First-principles data

Tb₁₂Re₅C₁₅ (P6̄2m); DFT (r2SCAN); D(EF) with spin-orbit interaction 0.27 per eV per atom
Mn₃Sn(PO₄)₄ (Pm); hybrid DFT (HSE06); calculated band-gap energy 1.1 eV
LaY3Mg2 (P4/mmm); DFT (r2SCAN); reflectance at 450 nm 60 %; reflectance at 550 nm 58 %; reflectance at 633 nm 57 %; reflectance at 650 nm 57 %
Ba₃VBS₇ (Pnma); r²SCAN+rVV10; energy offset between the first and second valence bands 0.00 eV